DFT results

Calculations on C₁₆H₈Br₂As₂O₂ (P2₁/c) with MACE-MPA-0+D3(BJ) (machine-learned potential) (remark: doubtful: the cells may differ in a second way, such as a distortion that only some of them made, so their differences needn't come from the stated change; without LO-TO splitting) yield a highest Γ-point phonon frequency of 3470 cm⁻¹.
With MACE-MPA-0 (machine-learned potential), we obtain for MnRh₂TeO₈ (P2/m) (remark: doubtful; without LO-TO splitting) a highest Γ-point phonon frequency of 568 cm⁻¹.
Calculations on hcp Cd (external pressure of 3 GPa) with r²SCAN (remark: without LO-TO splitting) yield a highest Γ-point phonon frequency of 125 cm⁻¹.
With EAM (force field), we obtain for Pt₃Cu₇ (Amm2) (remark: without LO-TO splitting) a highest Γ-point phonon frequency of 264 cm⁻¹.
Calculations on LiHfCoGe (F-43m) with PBEsol (remark: without LO-TO splitting) yield a highest Γ-point phonon frequency of 462 cm⁻¹.
With PET-MAD-S 1.6 (machine-learned potential), we obtain for Nb₂VSiGe₅ (C2) (remark: without LO-TO splitting) a highest Γ-point phonon frequency of 357 cm⁻¹.
Calculations on Nb₅CrMn₆ (Immm) with MACE-MPA-0 (machine-learned potential) (remark: without LO-TO splitting) yield a highest Γ-point phonon frequency of 263 cm⁻¹.
With SevenNet-l3i5 (machine-learned potential), we obtain for Ru₃NiGa₄ (R-3m) (remark: without LO-TO splitting) a highest Γ-point phonon frequency of 215 cm⁻¹.
Calculations on Cd4ZnS3Te2 (Cm) with Stillinger-Weber (force field) (remark: without LO-TO splitting) yield a highest Γ-point phonon frequency of 411 cm⁻¹.
Calculations on In₃GaBAs₅ (R3m) with PET-OMat-S (machine-learned potential) (remark: without LO-TO splitting) yield a highest Γ-point phonon frequency of 587 cm⁻¹.
With PET-OMat-S (machine-learned potential), we obtain for Nb₅MnAu₄ (P4/mmm) (remark: without LO-TO splitting) a highest Γ-point phonon frequency of 212 cm⁻¹.
Calculations on Rb4HfS4 (I-42m) with LDA (remark: doubtful: it relaxed to a cell whose proportions differ from the given one's by over 8%; without LO-TO splitting) yield a highest Γ-point phonon frequency of 367 cm⁻¹.
Calculations on NbCu₂ (Immm) with PBEsol (remark: without LO-TO splitting) yield a highest Γ-point phonon frequency of 232 cm⁻¹.
Calculations on MgSc₂N (P6₃/mmc) with MACE-MPA-0 (machine-learned potential) (remark: without LO-TO splitting) yield a highest Γ-point phonon frequency of 396 cm⁻¹.
Calculations on TlInF₂ (Amm2) with PBEsol (remark: without LO-TO splitting) yield a highest Γ-point phonon frequency of 262 cm⁻¹.
With EAM (force field), we obtain for FePt2Ag (P4/mmm) (remark: without LO-TO splitting) a highest Γ-point phonon frequency of 246 cm⁻¹.
Calculations on CrTe2F (R-3m) with PET-OMat-S (machine-learned potential) (remark: without LO-TO splitting) yield a highest Γ-point phonon frequency of 222 cm⁻¹.
Calculations on In2HgTe2 (P21/m) with PET-OMAD-S (machine-learned potential) (remark: without LO-TO splitting) yield a highest Γ-point phonon frequency of 122 cm⁻¹.
Calculations on CoCu₂Al₄ (C2/m) with PBEsol (remark: without LO-TO splitting) yield a highest Γ-point phonon frequency of 410 cm⁻¹.
Calculations on M-carbon (C) with PBEsol (remark: without LO-TO splitting) yield a highest Γ-point phonon frequency of 1391 cm⁻¹. In the lab, C (diamond, Fd-3m) shows a highest zone-centre phonon of 1332 cm⁻¹ (single crystal, T2g, Raman).
Calculations on Tl₂HCl (P4/mmm) with PET-OMAD-S (machine-learned potential) (remark: without LO-TO splitting) yield a highest Γ-point phonon frequency of 127 cm⁻¹.
Calculations on Pd2Pt2Cu (Cmcm) with SevenNet-0 (machine-learned potential) (remark: without LO-TO splitting) yield a highest Γ-point phonon frequency of 197 cm⁻¹.
Calculations on XeF2 (I4/mmm) (at 8 GPa) with r2SCAN+D3(BJ) (remark: without LO-TO splitting) yield a highest Γ-point phonon frequency of 513 cm⁻¹.
With SevenNet-0 (machine-learned potential), we obtain for IrCo₇ (Fm-3m) (remark: without LO-TO splitting) a highest Γ-point phonon frequency of 240 cm⁻¹.